formula & symmetry & system & functional & lowest unoccupied d level relative to the conduction band minimum from G₀W₀ on top of r²SCAN+U including spin-orbit coupling [eV] \\
\hline
spinel CoFe2O4 & Fd-3m & start: r²SCAN+U & spin-polarised G0W0@r2SCAN+U (with r2SCAN+U's spin-orbit coupling added) & 0.00 \\
FeTi2O5 & Cmcm & start: r²SCAN+U & spin-polarised G0W0@r2SCAN+U (with r2SCAN+U's spin-orbit coupling added) & 0.00 \\